First-principles data

* (0001) surface of α-quartz (SiO₂) with 9.7 geminal silanol groups per nm², F atom (in CF2; bonded to C; one of 2 alike) of reacted CF2 (turned into CHF2O (with OH from the slab, on Si)), coverage = 0.70/nm2: r2SCAN ΔSCF on r2SCAN+rVV10 geometries (remark: its lab check passed, but had no case like this; other products may be lower) core-level F 1s binding energy (from the vacuum level of the adsorbate-free surface, calibrated to one measured line) 692.38 eV
* ZnS (zinc(II) sulfide) [#216], (111) intrinsic stacking fault, 3% compressive strain normal to the plane, including the work done against the constant normal stress, periodic repeat of 51 Å: r²SCAN (remark: not checked against measurements; a shift away from the gap comes only from the repetition) theoretical band gap narrowing -0.020 eV, valence band edge relative to the perfect crystal's -0.008 eV, conduction band edge relative to the perfect crystal's 0.012 eV
* BCl₃ on unpassivated, bare Ni(111), coverage 1.20 per nm², reacted: split into BCl2 (on Ni) and Cl (on Ni), 1 B-Cl bond opened: r2SCAN+rVV10 (remark: this method missed its lab check; other products may be lower) reactive adsorption energy from the gas (negative if exothermic) -2.27 eV
* Ir (iridium) [#225], Se_Ir at the (111) CTB: r²SCAN Bader charge of Se (on the site nearest the fault plane) 0.14 e, distance from Se to its nearest atom (on the site nearest the fault plane) 2.751 Å, Bader charge of Se (far from the fault) 0.14 e, distance from Se to its nearest atom (far from the fault) 2.745 Å, relaxation volume (far from the fault) 3.1 Å³